DFT results

Compound, System, Method, Remark, Result
"SiO₂(101) (α-cristobalite, single SiOH: 4.9 nm⁻²)", "surface O atom (bonded to H and Si, and to Hf of the adsorbate; 0.2 Å above the adsorbate-free surface's top heavy atom) beside intact adsorbed HfCl4, coverage 0.61 per nm²", HSE06 ΔSCF on r²SCAN+rVV10 geometries, "its lab check passed, but had no case like this", "core-level O 1s binding energy (from the vacuum level of the adsorbate-free surface, calibrated to one measured line) 539.98 eV; core-level O 1s binding-energy shift (relative to the substrate's own line) 2.02 eV"
HfSiO₄ on (001)-oriented Si, mean line of the regular O atoms inside the amorphous HfSiO4 in a stack, r²SCAN ΔSCF on HSE06 geometries, one small model of the interface, "core-level O 1s binding energy (from the valence band maximum of Si, calibrated to one measured line) 531.48 eV"
"Si0.5Ge0.5(100), with OH on each dimer's Si and H on its Ge, on alternate sides of the row", "surface O atom (bonded to H and Si, and to Mo of the adsorbate; 0.1 Å below the adsorbate-free surface's top heavy atom) beside intact adsorbed MoO2Cl2, coverage 0.82 per nm²", PBEsol ΔSCF on r²SCAN+rVV10 geometries, "its lab check passed, but had no case like this; one random arrangement of the alloy; at best metastable, as a reacted form is lower", "core-level O 1s binding energy (from the vacuum level of the adsorbate-free surface, calibrated to one measured line) 537.19 eV"
amorphous Al₂O₃ with a surface OH density of 7.2 nm⁻², "surface O atom (bonded to 3 Al; 3.0 Å below the adsorbate-free surface's top heavy atom) beside intact adsorbed AlMe2Cl, coverage 0.90 per nm²", PBEsol ΔSCF on r²SCAN+rVV10 geometries, "its lab check passed, but had no case like this; one small patch, and a learned potential made the glass; the surface is metastable, as it has a lower form; a bond of the surface opens", "core-level O 1s binding energy (from the vacuum level of the adsorbate-free surface, calibrated to one measured line) 535.64 eV; core-level O 1s binding-energy shift (relative to the substrate's own line) -0.41 eV"
bare Al(111) slab, "O atom (bonded to H, and to 3 Al of the surface) of intact adsorbed OH, coverage 0.91 per nm²", RPBE ΔSCF on r²SCAN+rVV10 geometries, "its lab check passed, but had no case like this", "core-level O 1s binding energy (from the Fermi level, calibrated to one measured line) 533.01 eV"
orthorhombic Hf0.5Zr0.5O2 between TiN(111) electrodes, O atom (bonded to 2 Hf at 2.13 to 2.62 Å and 3 Ti at 2.17 to 2.19 Å; 1.3 Å outside the electrode's outer plane that the polarization points away from) in a stack, LAK ΔSCF on r²SCAN geometries, atoms' shifts narrowly missed their lab check; one small model of the interface; the stack's own moments are left out; the oxide's binding energies are probably too high, "core-level O 1s binding energy (from the Fermi level, calibrated to one measured line) 531.40 eV"
"hydroxylated wurtzite ZnO(0001), with 5.6 bridging OH per nm²", "O atom (in ClMoO2; bonded to Mo) of the adsorbed product of the step O-H* + MoO2Cl2 → O-MoO2Cl* + HCl, coverage 0.92 per nm²", PBEsol ΔSCF on r²SCAN+rVV10 geometries, "its lab check passed, but had no case like this; the slab has an unscreened polarization field; the slab's own field lowers the top's lines by roughly 0.2 eV against the substrate's; the product may have lower forms; less sure, as electrons probably drifted into a level that the hole pulls down", "core-level O 1s binding energy (from the vacuum level of the adsorbate-free surface, calibrated to one measured line) 534.08 eV; core-level O 1s binding-energy shift (relative to the substrate's own line) 0.56 eV"
bare amorphous InGaZnO4, "O atom (bonded to C and Al, and to Zn of the surface) of intact adsorbed AlMe2(OiPr), coverage 0.86 per nm²", PBEsol ΔSCF on r²SCAN+rVV10 geometries, "its lab check passed, but had no case like this; one small patch, and a learned potential made the glass", "core-level O 1s binding energy (from the vacuum level of the adsorbate-free surface, calibrated to one measured line) 537.35 eV; core-level O 1s binding-energy shift (relative to the substrate's own line) 1.26 eV"
clean TiN(100), "O atom (in C5H2F5O2; bonded to C, and to Ti of the surface; accepting an H bond from O) of reacted hexafluoroacetylacetone (enol) (split into C5H2F5O2 (on Ti) and F (on Ti)), coverage 0.86 per nm²", RPBE ΔSCF on r²SCAN+rVV10 geometries, "its lab check passed, but had no case like this; other products may be lower", "core-level O 1s binding energy (from the Fermi level, calibrated to one measured line) 531.90 eV"
clean AlN(101̄0), "O atom (bonded to H and O; donating an H bond to N) of intact adsorbed H2O2, coverage 1.08 per nm²", HSE06 ΔSCF on r²SCAN+rVV10 geometries, "its lab check passed, but had no case like this; at best metastable, as a reacted form is lower; less sure, as electrons probably drifted into a level that the hole pulls down", "core-level O 1s binding energy (from the vacuum level of the adsorbate-free surface, calibrated to one measured line) 537.64 eV"
H-covered Si(100)-p(2×1) with all dimers doubly occupied (one H per dimer Si), "O atom (in C5H13O2Si; bonded to C and Si; one of 2 alike) of the adsorbed product of the step Si-H* + Si(nPr)(OMe)3 → Si-Si(nPr)(OMe)2* + MeOH, coverage 0.85 per nm²", HSE06 ΔSCF on r²SCAN+rVV10 geometries, "its lab check passed, but had no case like this; the product may have lower forms", "core-level O 1s binding energy (from the vacuum level of the adsorbate-free surface, calibrated to one measured line) 536.66 eV"
gaseous tris(acetylacetonato)rhodium (Rh(acac)3), "O atom (bonded to C and Rh; one of 6 alike), isolated molecule", PBEsol ΔSCF on r²SCAN+rVV10 geometries, "its lab check passed, but lacked some of these elements", "core-level O 1s binding energy (from the vacuum level, calibrated to one measured line) 536.92 eV; core-level O 1s binding-energy shift (relative to O bonded to 2 H in gaseous H2O) -2.98 eV"